Simulation summary

We ran DFT-LDA on a Zn dopant on a Li site in hexagonal BaLiSb (space group P6₃/mmc) (1 in 8) (remark: doubtful) and found that its total spin magnetic moment of the cell is 0.000 μ_B and its largest single-site spin moment (m_max) is 0.000 μ_B. We ran DFT (PBEsol) on a Pt dopant on a Co site (next to 7 Si) in rhombohedral Co₅Ru₃Si₈ (space group R3) (1 in 10) (remark: doubtful) and found that its total spin magnetic moment of the cell is 1.774 μ_B. We ran SOGGA on a P dopant on a S site (site 1 of 2) in monoclinic Zn₃S₂Te (space group Cc) (1 in 12) (remark: doubtful: the moment doesn't fit the electron count, so bands are partly filled on this k-mesh) and found that its total spin magnetic moment of the cell is 0.645 μ_B and its largest single-site spin moment (m_max) is 0.069 μ_B. When Zn substituting for Mo in scheelite-type SrMoO4 (space group I41/a) (1 in 8) is calculated with r2SCAN+rVV10, the total spin magnetic moment of the cell is 4 μ_B and the largest single-site spin moment (m_max) is 0.808 μ_B. When neutral Li on the Ge site in monoclinic CoLi₂GeS₄ (space group Pc) (32-atom cell) is calculated with DFT (r2SCAN), the total spin magnetic moment of the cell is 15 μ_B and the largest single-site spin moment (m_max) is 2.574 μ_B. We ran DFT (r2SCAN) on a N dopant on an O site (site 1 of 3) in monoclinic MoRb₂O₄ (1 in 16) and found that its total spin magnetic moment of the cell is 0.999 μ_B and its largest single-site spin moment (m_max) is 0.548 μ_B. When a neutral Ag-site vacancy in monoclinic MnAgBr₃ (space group C2/m) (30-atom cell) is calculated with DFT (r2SCAN), the total spin magnetic moment of the cell is 29 μ_B and the largest single-site spin moment (m_max) is 4.442 μ_B. When Cu substituting for V in Mg3V2O8 (space group Cmce) (1 in 4) is calculated with AM05+U, the total spin magnetic moment of the cell is 4 μ_B and the largest single-site spin moment (m_max) is 0.904 μ_B. We ran PBEsol+D3(BJ) on a Si dopant on a Ga site (site 3 of 8) in trigonal Ga₈Se₅S₃ (space group P3m1) (4.17% Si) (remark: doubtful) and found that its total spin magnetic moment of the cell is 0.001 μ_B and its largest single-site spin moment (m_max) is 0.000 μ_B. We ran DFT (r2SCAN) on a neutral Ga vacancy (site 2 of 3) in Ga5AlN6 (space group C222) (24-atom cell) (remark: doubtful: the cell isn't fully relaxed) and found that its total spin magnetic moment of the cell is 3 μ_B and its largest single-site spin moment (m_max) is 0.602 μ_B. When a Nb dopant on a Si site in beta-SiC (1 in 27) is calculated with BLYP (remark: doubtful), the total spin magnetic moment of the cell is 0.408 μ_B and the largest single-site spin moment (m_max) is 0.094 μ_B. When an As dopant on a S site (site 1 of 6) in trigonal Hf₂S₃Se (space group P3m1) (4.17% As) is calculated with r2SCAN-L (remark: doubtful: the moment doesn't fit the electron count, so bands are partly filled on this k-mesh), the total spin magnetic moment of the cell is 0.556 μ_B and the largest single-site spin moment (m_max) is 0.119 μ_B.